Computed values

## a-HfO$_{2}$/WS$_{2}$ monolayer
dielectric-dependent PBE0 results
remark: a learned potential made the glass; this method failed its lab check
calculated insulator gap: 6.232 eV

## F-43m GaP(110) on F-43m BAs(110)
r2SCAN+rVV10 results
work of separation: 1.37 J/m²
shortest distance across: 1.97 Å
interface dipole: -0.40 eV

## monoclinic Al$_{2}$O$_{3}$(100) contacted by cubic Ca(110)
r2SCAN+rVV10 with HSE06 band edges results
remark: this method failed a lab check: a barrier's change between two metals on one substrate
electron barrier: 1.04 eV
hole barrier: 5.60 eV

## In0.1875Al0.8125As0.0625Sb0.9375/GaSb on GaSb(001)
HSE06 + spin-orbit coupling results
electron barrier from the first layer into the second: -0.437 eV
hole barrier from the first layer into the second: -0.353 eV
calculated first layer's gap: 1.378 eV
calculated second layer's gap: 0.589 eV

## cubic Mo$_{3}$Ga(110) on a cubic FeCo(110) substrate
r2SCAN+rVV10 results
work of separation: 4.57 J/m²
shortest distance across: 2.42 Å
contact potential: -1.01 eV

## film of CrP$_{2}$ on AlGaSb$_{2}$(110)
r2SCAN with HSE06 band edges results
remark: this method failed its lab check
electron barrier: 0.41 eV
hole barrier: 0.43 eV

## pyroxene-type BiGaO$_{3}$(001) on a cubic LaN(100) substrate
r2SCAN+rVV10 results
work of separation: 1.19 J/m²
shortest distance across: 2.40 Å
interface dipole: 2.44 eV

## Fd-3m Ca2Nb2O7(110) on I-42d CuGaS2(110)
r2SCAN+rVV10 results
work of separation: 0.70 J/m²
shortest distance across: 1.89 Å
interface dipole: -1.01 eV

## IrSi on Si(001), with segregated Te
r2SCAN with HSE06 band edges results
remark: this method failed its lab check
electron barrier: 0.40 eV
hole barrier: 0.72 eV

## lithium niobate-structured LiTaO$_{3}$(10$\bar{1}$0)/Cu$_{3}$Au(111) interface
r2SCAN+rVV10 results
spacing: 1.94 Å

## cubic GeTe(100) on a tetragonal Cu$_{2}$HgSiTe$_{4}$(001) substrate
r2SCAN+rVV10 results
work of separation: 0.51 J/m²
shortest distance across: 2.53 Å
interface dipole: -0.05 eV

## film of Ti on AlP(110)
r2SCAN with HSE06 band edges results
remark: this method failed a lab check: a barrier's change between two contacts on one III–V crystal; this method failed a lab check: a barrier's change between two nitrides or other such compounds on Si or Ge
electron barrier: 0.42 eV
hole barrier: 1.84 eV